Q: What does optB88-vdW on rev-vdW-DF2 geometries give for an ordered monolayer of C6H6O (R-OH → RO* + H*, R = phenyl, H* on a surface anion) on bare anatase TiO2(101) (5.17 molecules per nm², 2 per cell) (remark: not checked against measurements)?
A: The reaction energy per molecule (from the uncoated surface and the gas, negative if favourable) is -1.27 eV.